r2SCAN+rVV10 predicts that a surface Mo atom (bonded to 10 Mo, and to Ga of the adsorbate; 0.1 Å below the adsorbate-free surface's top heavy atom; one of 3 alike) beside reacted GaEt3 (split into C4H10Ga (on Mo) and C2H5 (on Mo)) on pristine Mo(110) (coverage 0.89 per nm²) (remark: other products may be lower) has a shortest Mo–Mo bond length of 2.62 Å, a longest Mo–Mo bond of 3.28 Å and a Mo–Ga bond length to the adsorbate of 2.65 Å.